Simulation summary

Q: What does PBEsol ΔSCF on r²SCAN+rVV10 geometries give for a Cl atom (bonded to Al; accepting an H bond from N) of intact adsorbed AlMe2Cl on Si(100)-(2×1) with one NH₂ and one H coadsorbed on each dimer in a non-alternating arrangement along the row (adsorbed at a surface density of 0.85 × 10¹⁴ per cm²) (remark: its lab check passed, but had no case like this)?
A: The Cl 2p3/2 core-level binding energy (CLBE, from the surface's pre-adsorption vacuum level, aligned to one measured peak) is 202.76 eV.